First-principles data

With PET-OMat-S (machine-learned potential), we obtain for a (11-20) slab of hexagonal HfN2Zr (space group P63/mmc, #194) (7.9 Å thick film) a surface energy γ of 2.03 J m-2. With r2SCAN+rVV10, we obtain for zirconium on the niobium site (Zr_Nb) in orthorhombic NbO5V (space group Pnma, #62) (substitution level 1/4) a substitution energy E_sub of 0.43 eV. Calculations on a (010) slab of orthorhombic Co6FeGa5 (space group Cmmm, #65) (6.0 Å thick film) with r2SCAN yield a magnetization M of 0.71 μB/atom. Calculations on a neutral hydrogen self-interstitial (H_i) in orthorhombic H6PtSr2 (space group Cmce, #64) (36-atom host supercell, chemical potentials taken from the elemental phases) with PBEsol (remark: doubtful: it relaxed to a cell whose proportions differ from the given one's by over 8%) yield an E_f of 1.01 eV. With r2SCAN, we obtain for a (010) slab of orthorhombic Pb5SSe2Te2 (space group Imm2, #44) (9.3 Å thick film) a mean nearest-neighbor separation of 2.966 Å, a film thickness t from the outermost nuclear positions of 6.505 Å and a closest atom–atom distance of 2.832 Å. With r2SCAN+rVV10, we obtain for tungsten on the niobium site (W_Nb) in cubic AlNbRu2 (space group Fm-3m, #225) (substitution level 1/8) a substitution energy E_sub of 1.32 eV. With BLYP, we obtain for a (001) slab of monoclinic AlCa2GaIr2 (space group C2/c, #15) (6.2 Å thick film) a vacuum work function of 2.82 eV. With r2SCAN-L, we obtain for a neutral selenium vacancy (V_Se) (site 3 of 5) in trigonal Hf2Se10SnZr2 (space group P-3m1, #164) (45-atom host supercell, chemical potentials taken from the elemental phases) (remark: doubtful: it includes the strain energy of another functional's geometry) an E_f of 3.28 eV.